Computed values

2H-aluminum nitride, osmium-on-aluminum substitution (Os_Al), charge 0, spin 1/2, about Cs symmetry, nucleus: Os with 4 N at 2.00 to 2.14 Å, part of the defect and with the most spin
functional: PBEsol on HSE06 geometries
remark: transition-metal guests' couplings missed their lab check; much of the isotropic part may be the PAW potential's error; the PAW potential made test molecules' isotropic parts too large; the orbital term is left out, and may be large; the isotropic part lacks core polarization
¹⁸⁹Os isotropic hyperfine coupling constant: -52.9 MHz